Calculated properties

Task: estimate the DFT (PBE) result for ordered NbAs₀.₅P₀.₅ (Imm2) ([100] axis strained by +1%, remaining dimensions unchanged) (remark: doubtful).
Answer: density of states N(E) averaged over approximately E_F ± 0.2 eV 0.184 states/eV per atom

Q: What does DFT-LDA give for Cr₃NPd (Pm-3m) (remark: doubtful)?
A: The density of states N(E) averaged over approximately E_F ± 0.2 eV is 1.371 states/eV per atom.

Q: What does r2SCAN meta-GGA give for Cs₂PtS₄Sn₂ (Fmmm)?
A: The density of states N(E) averaged over approximately E_F ± 0.2 eV is 0.583 states/eV per atom.

Q: What does DFT-LDA give for HfMoN₃Zr (Imm2)?
A: The density of states N(E) averaged over approximately E_F ± 0.2 eV is 0.391 states/eV per atom.

Q: What does DFT (PBE) give for ordered W₀.₅Mo₀.₅N (P6₃/mmc) ([0001] axis strained by +1.5%, remaining dimensions unchanged)?
A: The density of states N(E) averaged over approximately E_F ± 0.2 eV is 0.377 states/eV per atom.

Q: What does SCAN give for Pd2GeSi (P21/m)?
A: The density of states N(E) averaged over approximately E_F ± 0.2 eV is 0.239 states/eV per atom.

Task: estimate the DFT (PBE) result for Co₂O₃Sr (Cmmm) ((010) biaxial strain, ε = -0.8%).
Answer: density of states N(E) averaged over approximately E_F ± 0.2 eV 0.911 states/eV per atom, spin polarization ratio near the Fermi energy -70.37 %, maximum local spin moment 1.462 Bohr magnetons, energy relative to the unstrained structure 1.120 meV/atom and mean biaxial stress (tension positive) -1.121 GPa

Q: What does PBE+D4 give for AsB₄N₃ (Pmm2) ((100) biaxial strain, ε = -0.5%)?
A: The density of states N(E) averaged over approximately E_F ± 0.2 eV is 0.037 states/eV per atom.

Task: estimate the revTPSS result for CaFe₂HfO₆ (R32).
Answer: density of states N(E) averaged over approximately E_F ± 0.2 eV 0.417 states/eV per atom, spin polarization ratio near the Fermi energy -70.53 % and maximum local spin moment 2.610 Bohr magnetons

Task: estimate the r2SCAN meta-GGA result for Co3In2S2 (R-3m).
Answer: density of states N(E) averaged over approximately E_F ± 0.2 eV 0.653 states/eV per atom

Task: estimate the PBE+D3(BJ) result for Ti2SSe3 (P3m1) (on the lattice of Mo2SSe3).
Answer: density of states N(E) averaged over approximately E_F ± 0.2 eV 0.373 states/eV per atom

Task: estimate the vdW-DF-cx result for Al₃Ir (R-3m).
Answer: density of states N(E) averaged over approximately E_F ± 0.2 eV 0.402 states/eV per atom

Q: What does r2SCAN+D3(BJ) give for ε-Cu₃Sn (Pmmn)?
A: The density of states N(E) averaged over approximately E_F ± 0.2 eV is 0.255 states/eV per atom.

Task: estimate the r2SCAN meta-GGA result for SeSnTe₃W (P3m1) (under 2 GPa).
Answer: density of states N(E) averaged over approximately E_F ± 0.2 eV 0.384 states/eV per atom

Task: estimate the WC result for Ge₂PbSi (R3m).
Answer: density of states N(E) averaged over approximately E_F ± 0.2 eV 0.141 states/eV per atom

Q: What does PBE+D3 give for Al₅In (P2/m) (cell parameters taken from CdAl₅) (remark: doubtful: the k-mesh, or the interpolation on it, may be too coarse)?
A: The density of states N(E) averaged over approximately E_F ± 0.2 eV is 0.369 states/eV per atom.

Task: estimate the LDA+SOC result for TiWGe2 (Pmm2).
Answer: density of states N(E) averaged over approximately E_F ± 0.2 eV 0.443 states/eV per atom and Fermi-surface average of v_F 5.269 10⁵ m/s

Q: What does PW91 give for Co₂Pd₄Si₃ (Amm2) (FM ordering)?
A: The density of states N(E) averaged over approximately E_F ± 0.2 eV is 0.582 states/eV per atom, the spin polarization ratio near the Fermi energy is -22.74 % and the maximum local spin moment is 0.405 Bohr magnetons.

Task: estimate the AM05 result for Co₃GeSi₂Ta₃ (P-6).
Answer: density of states N(E) averaged over approximately E_F ± 0.2 eV 0.778 states/eV per atom

Task: estimate the PW91 result for Ti (P6/mmm) (at 12 GPa).
Answer: density of states N(E) averaged over approximately E_F ± 0.2 eV 0.943 states/eV per atom

Task: estimate the vdW-DF-cx result for PdAu3 (I4/mmm).
Answer: density of states N(E) averaged over approximately E_F ± 0.2 eV 0.330 states/eV per atom and Fermi-surface average of v_F 9.058 10⁵ m/s

Q: What does DFT-LDA give for Pb3Ge5 (C222)?
A: The density of states N(E) averaged over approximately E_F ± 0.2 eV is 0.478 states/eV per atom.

Q: What does r2SCAN meta-GGA give for HfPb (Pm-3m)?
A: The density of states N(E) averaged over approximately E_F ± 0.2 eV is 1.106 states/eV per atom and the Fermi-surface average of v_F is 3.361 10⁵ m/s.

Q: What does DFT (PBEsol) give for CGe₄Si₃Sn₂ (R3m) (remark: doubtful)?
A: The density of states N(E) averaged over approximately E_F ± 0.2 eV is 0.159 states/eV per atom.

Q: What does DFT (PBE) give for MgCu2S2Se (P3m1)?
A: The density of states N(E) averaged over approximately E_F ± 0.2 eV is 0.788 states/eV per atom.

Q: What does DFT (PBE) give for Hf4ZrN5 (R-3m) (-1.5% biaxial strain in the (0001) plane)?
A: The density of states N(E) averaged over approximately E_F ± 0.2 eV is 0.312 states/eV per atom, the energy relative to the unstrained structure is 7.729 meV/atom and the mean biaxial stress (tension positive) is -7.224 GPa.

Task: estimate the DFT (PBEsol) result for ordered Na₀.₅Li₀.₅Ba₃N (P-6m2) (+3% (0001) biaxial strain, out-of-plane dimension fixed).
Answer: density of states N(E) averaged over approximately E_F ± 0.2 eV 0.769 states/eV per atom, energy relative to the unstrained structure 6.169 meV/atom and mean biaxial stress (tension positive) 0.801 GPa

Task: estimate the r2SCAN meta-GGA result for AgIn₄Ni (I422) ((001) biaxial strain, ε = +0.5%).
Answer: density of states N(E) averaged over approximately E_F ± 0.2 eV 0.443 states/eV per atom, energy relative to the unstrained structure 0.448 meV/atom and mean biaxial stress (tension positive) 0.700 GPa

Task: estimate the PW91 result for Ni (P6₃/mmc).
Answer: density of states N(E) averaged over approximately E_F ± 0.2 eV 1.702 states/eV per atom, Fermi-surface average of v_F 2.174 10⁵ m/s, spin polarization ratio near the Fermi energy -79.65 % and maximum local spin moment 0.666 Bohr magnetons
When Ni (fcc, Fm-3m) is measured, the ordered moment is 0.6 μB (for Ni, 0 K, neutron diffraction).

Q: What does SCAN give for CSi (P-6m2)?
A: The density of states N(E) averaged over approximately E_F ± 0.2 eV is 0.257 states/eV per atom and the Fermi-surface average of v_F is 11.57 10⁵ m/s.

Task: estimate the RPBE result for AlP (P-6m2).
Answer: density of states N(E) averaged over approximately E_F ± 0.2 eV 0.308 states/eV per atom and Fermi-surface average of v_F 11.29 10⁵ m/s

Task: estimate the DFT (PBEsol) result for AsGaInN (P3m1) (+2.4% (0001) biaxial strain, out-of-plane dimension fixed).
Answer: density of states N(E) averaged over approximately E_F ± 0.2 eV 0.309 states/eV per atom, Fermi-surface average of v_F 4.043 10⁵ m/s and mean biaxial stress (tension positive) 2.938 GPa